Computed values

DD-PBE0 on HSE06 geometries predicts that Hf-site Mg adjacent to Hf-site La in hafnium(IV) oxide (HfO2) in Pca21 (charge 0, spin 1/2, about C1 symmetry, nucleus: Hf with 7 O at 2.05 to 2.22 Å, 2.17 Å from the atom with the most spin) (remark: the electron may be partly the host's own) has a ∫(ρ↑ − ρ↓) dV over the atom's Voronoi cell of -0.013 electrons.